Crystal & Functional & Remark & Result \\
\hline
amorphous W58Ni28Si14 & DFT (r2SCAN) & a learned potential made the glass; this method failed its lab check & combined electronic and vibrational thermal conductivity at 100 K 1.89 W/(m·K); combined electronic and vibrational thermal conductivity at 150 K 2.70 W/(m·K); combined electronic and vibrational thermal conductivity at 200 K 3.48 W/(m·K); combined electronic and vibrational thermal conductivity at 250 K 4.25 W/(m·K); combined electronic and vibrational thermal conductivity at 400 K 6.56 W/(m·K); combined electronic and vibrational thermal conductivity at 500 K 8.12 W/(m·K) \\
amorphous Mo$_{0.57}$W$_{0.43}$ & DFT (r2SCAN) & a learned potential made the glass; some cells are partly ordered; this method failed its lab check & combined electronic and vibrational thermal conductivity at 100 K 2.65 W/(m·K); combined electronic and vibrational thermal conductivity at 150 K 3.80 W/(m·K); combined electronic and vibrational thermal conductivity at 200 K 4.92 W/(m·K); combined electronic and vibrational thermal conductivity at 250 K 6.02 W/(m·K); combined electronic and vibrational thermal conductivity at 400 K 9.33 W/(m·K); combined electronic and vibrational thermal conductivity at 500 K 11.6 W/(m·K) \\
amorphous Cu$_{0.61}$Si$_{0.39}$ & DFT (r2SCAN) & a learned potential made the glass; some cells are partly ordered; this method failed its lab check & combined electronic and vibrational thermal conductivity at 100 K 2.09 W/(m·K); combined electronic and vibrational thermal conductivity at 150 K 3.04 W/(m·K); combined electronic and vibrational thermal conductivity at 200 K 3.97 W/(m·K); combined electronic and vibrational thermal conductivity at 250 K 4.87 W/(m·K); combined electronic and vibrational thermal conductivity at 400 K 7.57 W/(m·K); combined electronic and vibrational thermal conductivity at 500 K 9.39 W/(m·K) \\
amorphous W–Si–N (60 at.% W, 20 at.% Si and 20 at.% N) & DFT (r2SCAN) & a learned potential made the glass; this method failed its lab check & combined electronic and vibrational thermal conductivity at 100 K 1.45 W/(m·K); combined electronic and vibrational thermal conductivity at 150 K 2.03 W/(m·K); combined electronic and vibrational thermal conductivity at 200 K 2.58 W/(m·K); combined electronic and vibrational thermal conductivity at 250 K 3.14 W/(m·K); combined electronic and vibrational thermal conductivity at 400 K 4.87 W/(m·K); combined electronic and vibrational thermal conductivity at 500 K 6.07 W/(m·K) \\
amorphous Ir$_{0.39}$Ti$_{0.33}$Zr$_{0.28}$ & DFT (r2SCAN) & a learned potential made the glass; this method failed its lab check & combined electronic and vibrational thermal conductivity at 100 K 1.65 W/(m·K); combined electronic and vibrational thermal conductivity at 150 K 2.34 W/(m·K); combined electronic and vibrational thermal conductivity at 200 K 2.99 W/(m·K); combined electronic and vibrational thermal conductivity at 250 K 3.64 W/(m·K); combined electronic and vibrational thermal conductivity at 400 K 5.61 W/(m·K); combined electronic and vibrational thermal conductivity at 500 K 6.93 W/(m·K) \\
amorphous W50B40Ta10 & DFT (r2SCAN) & a learned potential made the glass; this method failed its lab check & combined electronic and vibrational thermal conductivity at 100 K 1.84 W/(m·K); combined electronic and vibrational thermal conductivity at 150 K 2.60 W/(m·K); combined electronic and vibrational thermal conductivity at 200 K 3.32 W/(m·K); combined electronic and vibrational thermal conductivity at 250 K 4.03 W/(m·K); combined electronic and vibrational thermal conductivity at 400 K 6.15 W/(m·K); combined electronic and vibrational thermal conductivity at 500 K 7.59 W/(m·K) \\
amorphous W$_{0.63}$Mo$_{0.37}$ & DFT (r2SCAN) & a learned potential made the glass; some cells are partly ordered; this method failed its lab check & combined electronic and vibrational thermal conductivity at 600 K 13.1 W/(m·K) \\
amorphous Ni$_{0.65}$Ta$_{0.3}$B$_{0.05}$ & DFT (r2SCAN) & a learned potential made the glass; some cells are partly ordered; this method failed its lab check & combined electronic and vibrational thermal conductivity at 100 K 1.97 W/(m·K); combined electronic and vibrational thermal conductivity at 150 K 2.79 W/(m·K); combined electronic and vibrational thermal conductivity at 200 K 3.56 W/(m·K); combined electronic and vibrational thermal conductivity at 250 K 4.31 W/(m·K); combined electronic and vibrational thermal conductivity at 400 K 6.53 W/(m·K); combined electronic and vibrational thermal conductivity at 500 K 8.02 W/(m·K) \\
amorphous W79Ta21 & DFT (r2SCAN) & a learned potential made the glass; some cells are partly ordered; this method failed its lab check & combined electronic and vibrational thermal conductivity at 600 K 11.2 W/(m·K) \\
amorphous Ca$_{0.55}$Mg$_{0.45}$ & DFT (r2SCAN) & a learned potential made the glass; this method failed its lab check & combined electronic and vibrational thermal conductivity at 100 K 4.12 W/(m·K); combined electronic and vibrational thermal conductivity at 150 K 6.02 W/(m·K); combined electronic and vibrational thermal conductivity at 200 K 7.90 W/(m·K); combined electronic and vibrational thermal conductivity at 250 K 9.76 W/(m·K); combined electronic and vibrational thermal conductivity at 400 K 15.3 W/(m·K); combined electronic and vibrational thermal conductivity at 500 K 18.9 W/(m·K) \\
amorphous W$_{0.52}$Hf$_{0.08}$B$_{0.4}$ & DFT (r2SCAN) & a learned potential made the glass; this method failed its lab check & combined electronic and vibrational thermal conductivity at 100 K 1.76 W/(m·K); combined electronic and vibrational thermal conductivity at 150 K 2.48 W/(m·K); combined electronic and vibrational thermal conductivity at 200 K 3.17 W/(m·K); combined electronic and vibrational thermal conductivity at 250 K 3.84 W/(m·K); combined electronic and vibrational thermal conductivity at 400 K 5.81 W/(m·K); combined electronic and vibrational thermal conductivity at 500 K 7.16 W/(m·K) \\
amorphous Ni$_{0.63}$Zr$_{0.37}$ & DFT (r2SCAN) & a learned potential made the glass; this method failed its lab check & combined electronic and vibrational thermal conductivity at 100 K 2.01 W/(m·K); combined electronic and vibrational thermal conductivity at 150 K 2.81 W/(m·K); combined electronic and vibrational thermal conductivity at 200 K 3.55 W/(m·K); combined electronic and vibrational thermal conductivity at 250 K 4.27 W/(m·K); combined electronic and vibrational thermal conductivity at 400 K 6.44 W/(m·K); combined electronic and vibrational thermal conductivity at 500 K 7.90 W/(m·K) \\